gas-phase dissociation Zr(OMe)4(NHMe2) → Zr(OMe)4 + HNMe2
functional: r2SCAN-D4//ωB97X-D3(BJ)
remark: not checked against measurements
0 K bond dissociation energy: 0.70 eV

gas-phase dissociation SiCl3(hfac) → SiCl2(hfac) + Cl, hfac: hexafluoroacetylacetonato
functional: PBE0-D3(BJ)//ωB97X-D3(BJ)
remark: not checked against measurements
0 K bond dissociation energy: 2.31 eV

the gas-phase dissociation AsMe2(NEt2) → AsMe2 + NEt2
functional: ωB97M-V//ωB97X-D3(BJ)
remark: not checked against measurements
0 K bond dissociation energy: 2.35 eV

gas-phase dissociation Sc(OH)(OEt)2 → Sc(OH)(OEt) + OEt
functional: CCSD(T)//ωB97X-D3(BJ)
remark: not checked against measurements; a structure keeps a stray imaginary mode
0 K bond dissociation energy: 5.06 eV

the gas-phase dissociation ScH(NEtMe)2 → ScH(NEtMe) + NEtMe
functional: B2GP-PLYP-D3(BJ)//ωB97X-D3(BJ)
remark: not checked against measurements
0 K bond dissociation energy: 3.92 eV

gas-phase dissociation Sn(hmds)(OH) → Sn(OH) + hmds, hmds: bis(trimethylsilyl)amido
functional: PBE0-D3(BJ)//ωB97X-D3(BJ)
remark: not checked against measurements
0 K bond dissociation energy: 3.42 eV

gas-phase dissociation AsMe2(NEtMe) → AsMe2 + NEtMe
functional: PBE0-D3(BJ)//ωB97X-D3(BJ)
remark: not checked against measurements
0 K bond dissociation energy: 2.27 eV

gas-phase dissociation InMe2(NEtMe) → InMe2 + NEtMe
functional: CCSD(T)//ωB97X-D3(BJ)
remark: not checked against measurements
0 K bond dissociation energy: 2.80 eV

F atom loss from gaseous NbF₄Cl to form NbF₃Cl
functional: CCSD(T)//ωB97X-D3(BJ)
remark: not checked against measurements
0 K bond dissociation energy: 5.15 eV

the gas-phase dissociation SeH(OSiMe3) → Se(OSiMe3) + H
functional: PBE0-D3(BJ)//ωB97X-D3(BJ)
remark: not checked against measurements
0 K bond dissociation energy: 2.88 eV

gas-phase dissociation AsPhCl2 → AsPhCl + Cl
functional: CCSD(T)//ωB97X-D3(BJ)
remark: not checked against measurements
0 K bond dissociation energy: 3.16 eV

gas-phase dissociation NbF5(NMe3) → NbF4(NMe3) + F
functional: ωB97M-V//ωB97X-D3(BJ)
remark: not checked against measurements
0 K bond dissociation energy: 5.29 eV

gas-phase dissociation SiF3(iPr-amd) → SiF2(iPr-amd) + F, iPr-amd: N,N'-diisopropylacetamidinato
functional: r2SCAN-D4//ωB97X-D3(BJ)
remark: not checked against measurements
0 K bond dissociation energy: 6.74 eV

gas-phase dissociation SnCl2(NEtMe) → SnCl(NEtMe) + Cl
functional: CCSD(T)//ωB97X-D3(BJ)
remark: not checked against measurements
0 K bond dissociation energy: 2.10 eV

gas-phase dissociation GaMe3(thf) → GaMe2(thf) + CH3, thf: tetrahydrofuran
functional: B2GP-PLYP-D3(BJ)//ωB97X-D3(BJ)
remark: not checked against measurements
0 K bond dissociation energy: 3.36 eV

gas-phase dissociation SeH(NHtBu) → SeH + NHtBu
functional: CCSD(T)//ωB97X-D3(BJ)
remark: not checked against measurements
0 K bond dissociation energy: 2.25 eV

gas-phase dissociation Si(OMe)3(dmae) → Si(OMe)2(dmae) + OCH3, dmae: 2-dimethylaminoethoxo
functional: PBE0-D3(BJ)//ωB97X-D3(BJ)
remark: not checked against measurements
0 K bond dissociation energy: 4.82 eV

gas-phase dissociation Hf(NHMe)(NMe2)3 → Hf(NHMe)(NMe2)2 + NMe2
functional: PBE0-D3(BJ)//ωB97X-D3(BJ)
remark: not checked against measurements
0 K bond dissociation energy: 3.90 eV

the gas-phase dissociation CrO2(OH)(OiPr) → CrO2(OiPr) + OH
functional: ωB97M-V//ωB97X-D3(BJ)
remark: not checked against measurements; the double hybrid and the other functionals disagree
0 K bond dissociation energy: 3.23 eV

the gas-phase dissociation NbF4(OiPr) → NbF4 + OiPr
functional: B2GP-PLYP-D3(BJ)//ωB97X-D3(BJ)
remark: not checked against measurements
0 K bond dissociation energy: 4.21 eV

gas-phase dissociation CoF(iPr-amd) → CoF + iPr-amd, iPr-amd: N,N'-diisopropylacetamidinato
functional: ωB97M-V//ωB97X-D3(BJ)
remark: not checked against measurements; a ground state's spin is unsure; spin-contaminated
0 K bond dissociation energy: 4.03 eV

gas-phase dissociation AcOnBu → CH3CH2CH2CH2OCO + CH3, parent molecule: butyl acetate
functional: CCSD(T)//ωB97X-D3(BJ)
remark: not checked against measurements
0 K bond dissociation energy: 3.99 eV

gas-phase dissociation AlMe2(dmae) → AlMe(dmae) + CH3, dmae: 2-dimethylaminoethoxo
functional: CCSD(T)//ωB97X-D3(BJ)
remark: not checked against measurements
0 K bond dissociation energy: 3.69 eV

gas-phase dissociation ScCl2(NMe2) → ScCl2 + NMe2
functional: B2GP-PLYP-D3(BJ)//ωB97X-D3(BJ)
remark: not checked against measurements
0 K bond dissociation energy: 4.12 eV

gas-phase dissociation CoCp(NMe3) → CoCp + NMe3
functional: PBE0-D3(BJ)//ωB97X-D3(BJ)
remark: not checked against measurements
0 K bond dissociation energy: 1.37 eV

the gas-phase dissociation W(CO)5(NMe3) → W(CO)5 + NMe3
functional: PBE0-D3(BJ)//ωB97X-D3(BJ)
remark: not checked against measurements
0 K bond dissociation energy: 1.53 eV

gas-phase dissociation Fe(CO)4(PMe3) → Fe(CO)4 + PMe3
functional: PBE0-D3(BJ)//ωB97X-D3(BJ)
remark: not checked against measurements; the double hybrid and the other functionals disagree; a ground state's spin is unsure
0 K bond dissociation energy: 2.09 eV

gas-phase dissociation Nb(SiMe3)F4 → Nb(SiMe3)F3 + F
functional: r2SCAN-D4//ωB97X-D3(BJ)
remark: not checked against measurements
0 K bond dissociation energy: 5.55 eV

gas-phase dissociation SiCl2(NMe2)2 → SiCl2(NMe2) + NMe2
functional: CCSD(T)//ωB97X-D3(BJ)
remark: not checked against measurements
0 K bond dissociation energy: 4.27 eV

the gas-phase dissociation CoEt(CO)4 → Co(CO)4 + C2H5
functional: ωB97M-V//ωB97X-D3(BJ)
remark: not checked against measurements; the double hybrid and the other functionals disagree
0 K bond dissociation energy: 1.46 eV